compound, symmetry, theory, calculated bandgap [eV]
As2 Ba1 Ge1 Mg4, "P6_3/mmc, no. 194", HSE06, 1.02